Simulation summary

SrMo2Si2C in P4/mmm; HSE06; mean atomic volume 16.3 Å³/atom
AlIn2Pd9 in Immm, no. 71; PBEsol; mean atomic volume 15.2 Å³/atom
B4CaSc in P6/mmm, no. 191; r²SCAN; mean atomic volume 11.1 Å³/atom
RuRh2Al3 in P4/mmm; HSE06; mean atomic volume 13.1 Å³/atom
Bi3Ga4In2P3 in P3m1, no. 156; PET-OMat-S (machine-learned potential); mean atomic volume 28.8 Å³/atom
Se5TeZr3 in P31m, no. 157; r2SCAN+D3(BJ); mean atomic volume 26.7 Å³/atom
Zn6Se5Te in P3m1; PET-MAD-S 1.6 (machine-learned potential); mean atomic volume 23.7 Å³/atom
BMgN3Sr2 in P4/mmm, no. 123; r2SCANh; mean atomic volume 15.8 Å³/atom